r2SCAN meta-GGA run on GaNi5S (P4/mmm) finished: quadrupole coupling size (S) = 3.85 MHz, highest NQR line (S) = 1.92 MHz
r2SCAN meta-GGA run on CsBePO4 (cesium beryllium phosphate) (Pnma) finished: quadrupole coupling size (Be) = 0.120 MHz, highest NQR line (Be) = 0.062 MHz, field gradient Vzz (P) = 0.57 ×10²¹ V/m², field gradient's asymmetry (P) = 0.54
r2SCAN meta-GGA run on Mg3Ru2Ga3 (P-62m) finished: quadrupole coupling size (Ru) = 39.8 MHz, highest NQR line (Ru) = 12.0 MHz, field gradient Vzz (Ga) = -9.55 ×10²¹ V/m², field gradient's asymmetry (Ga) = 0.86, quadrupole coupling size (Ga) = 39.5 MHz, highest NQR line (Ga) = 22.1 MHz
r2SCAN meta-GGA run on Y2ScZrP4 (P2/m) finished: quadrupole coupling size (Zr) = 4.50 MHz, highest NQR line (Zr) = 1.30 MHz
r2SCAN meta-GGA run on HgCu2O4 (I4_1/amd) finished: quadrupole coupling size (O) = 4.80 MHz, highest NQR line (O) = 1.43 MHz
r²SCAN+rVV10 run on C16H10BrNO4 (P-1) finished: quadrupole coupling size (Br) = 576 MHz, highest NQR line (Br) = 288 MHz
r2SCAN meta-GGA run on Sc2TiAuN (P4/mmm) finished: quadrupole coupling size (Ti) = 60.3 MHz, highest NQR line (Ti) = 12.9 MHz, field gradient Vzz (N) = -0.45 ×10²¹ V/m², field gradient's asymmetry (N) = 0.00, quadrupole coupling size (N) = 0.222 MHz, highest NQR line (N) = 0.166 MHz
r2SCAN meta-GGA run on Cr2MnZn (P4mm) finished: quadrupole coupling size (Zn) = 7.61 MHz, highest NQR line (Zn) = 2.28 MHz
r2SCAN meta-GGA run on In2ZnPt2PdHf3 (Amm2) finished: quadrupole coupling size (Zn) = 4.48 MHz, highest NQR line (Zn) = 1.29 MHz, field gradient Vzz (In) = 7.17 ×10²¹ V/m², field gradient's asymmetry (In) = 0.61, quadrupole coupling size (In) = 134 MHz, highest NQR line (In) = 21.6 MHz
r2SCAN meta-GGA run on Sr8Ca2La (C2/m) finished: quadrupole coupling size (La) = 8.69 MHz, highest NQR line (La) = 1.79 MHz
r2SCAN meta-GGA run on Zn2MgF6 (P4_2/mnm) finished: quadrupole coupling size (Zn) = 6.33 MHz, highest NQR line (Zn) = 1.90 MHz
r2SCAN meta-GGA run on Ga2Sc5Ge2 (Cmce) finished: quadrupole coupling size (Ge) = 34.0 MHz, highest NQR line (Ge) = 5.63 MHz